First-principles data

When TiTa$_{2}$Nb$_{2}$(1 1 0) (#12) (4.3 Å film) is calculated with PET-OMAD-S (machine-learned potential), the specific surface energy is 2.41 J/m². When Rb$_{2}$LiRhBr$_{6}$(11$\bar{2}$0) (#164) (14.5 Å film) is calculated with SevenNet-l3i5+D3(BJ) (machine-learned potential), the specific surface energy is 0.24 J/m². When the (11-20) surface of RbLaSe2 (R-3m) (17.6 Å film) is calculated with N12 (remark: doubtful: it includes the strain energy of another functional's geometry), the specific surface energy is 0.47 J/m². When ordered SnS$_{0.2}$Se$_{0.8}$(0 0 1) (#139) (14.8 Å film) is calculated with r2SCAN, the specific surface energy is 0.20 J/m². We ran PBEsol on RhBi$_{2}$(1 1 0) (#2) (9.7 Å film) and found that its specific surface energy is 0.59 J/m². When Ti$_{2}$Ir$_{3}$Sn$_{2}$(11$\bar{2}$0) (#160) (8.8 Å film) is calculated with BEEF-vdW (remark: doubtful: it includes the strain energy of another functional's geometry), the specific surface energy is 1.32 J/m². We ran HSE06 on the (100) surface of La3Pt3Ni (Imm2) (6.0 Å film) (remark: doubtful: it includes the strain energy of another functional's geometry) and found that its specific surface energy is 1.22 J/m². We ran r2SCAN on MgTi$_{2}$Pt$_{2}$(1 0 0) (#127) (7.5 Å film) and found that its specific surface energy is 2.25 J/m². We ran PBEsol on MgPd$_{6}$Ag$_{5}$(0 1 0) (#65) (18.0 Å film) and found that its specific surface energy is 1.47 J/m². We ran LDA on the (110) surface of BiNbO4 (Cmc21) (7.6 Å film) (remark: doubtful: it includes the strain energy of another functional's geometry) and found that its specific surface energy is 0.72 J/m². We ran HSE06 on RaAgPoF(1 0 0) (#129) (7.0 Å film) and found that its specific surface energy is 0.38 J/m². We ran vdW-DF-C09 on Ag$_{2}$HgGeSe$_{4}$(1 0 0) (#121) (8.8 Å film) (remark: doubtful: it includes the strain energy of another functional's geometry) and found that its specific surface energy is 0.65 J/m². When zinc oxide(1 1 0) (#108) (4.5 Å film) is calculated with HSE06, the specific surface energy is 1.08 J/m². When the (100) surface of CaTl2Br4 (C2/m) (6.1 Å film) is calculated with LDA (remark: doubtful: it includes the strain energy of another functional's geometry), the specific surface energy is 0.13 J/m². We ran MACE-MPA-0 (machine-learned potential) on Pd$_{2}$NiAu(1 1 0) (#123) (7.9 Å film) and found that its specific surface energy is 1.47 J/m². When HfPd$_{2}$Au(1 1 0) (#123) (9.7 Å film) is calculated with MACE-MPA-0 (machine-learned potential), the specific surface energy is 1.08 J/m².